## HfZr (P-6m2)
r2SCAN meta-GGA results
bulk modulus: 105 GPa

## MoBe4Cd3Sn8P16 (I-4)
r2SCAN meta-GGA results
density: 4.45 g/cm³
energy above competing phases: 105 meV/atom
cohesive energy: 3.42 eV/atom

## copper magnesium indium telluride CuMgInTe3 (No. 21)
r2SCAN+rVV10 results
density: 5.23 g/cm³
energy above competing phases: 18 meV/atom
cohesive energy: 3.23 eV/atom

## Cu2CdGeTe3S (No. 8)
r2SCAN meta-GGA results
formation energy: -0.28 eV/atom

## claudetite (As2O3) (P21/c)
TASK results
theoretical excess of the least direct gap over the band gap in TASK: 0.16 eV

## Zr5Sb3N (P63/mcm), (10-11) surface
r2SCAN meta-GGA results
surface energy: 1.16 J/m2

## Cu2GaAlSe2S2 (No. 5)
r2SCAN meta-GGA results
density-of-states mass of the electrons: 0.18 mₑ
density-of-states mass of the holes: 1.18 mₑ
electrons' least distance to the next band, among the states near their edge: 0.89 eV
electron mass in the lightest direction: 0.18 mₑ
electron mass in the heaviest direction: 0.20 mₑ
distance from the electrons' edge to the other spin's: 0.00 eV

## Pr2NiGa12 intermetallic (No. 125), (001) slab, non-spin-polarized
r2SCAN meta-GGA results
surface energy: 1.02 J/m2

## hafnium cobalt silicide Hf2Co3Si4 (No. 60)
r2SCAN meta-GGA results
volume: 13.0 Å³/atom

## lanthanum antimonide La4Sb3 (No. 220), (100) slab
DFT (PBEsol) results
surface energy: 0.91 J/m2

## scandium nickel copper silicide Sc4NiCuSi6 (No. 42), (113) slab, non-spin-polarized
r2SCAN meta-GGA results
surface energy: 1.43 J/m2

## lanthanum scandium selenide LaScSe3 (No. 62), (001) slab
r2SCAN+rVV10 results
surface energy: 0.63 J/m2

## lanthanum tantalum oxynitride (No. 69)
r2SCANh results
theoretical band gap: 1.63 eV
expt.: LaTaON2 (perovskite): optical gap = 2.0 eV (powder, from absorption onset wavelength, diffuse reflectance)

## CaPtAl intermetallic (No. 62)
r2SCAN meta-GGA results
magnetic moment: 0.00 μB/atom

## SrCu2O4 (I41/a), (110) surface
r2SCAN meta-GGA results
surface energy: 1.34 J/m2

## Nb2MoRu (Fm-3m)
r2SCAN meta-GGA results
formation energy: -0.28 eV/atom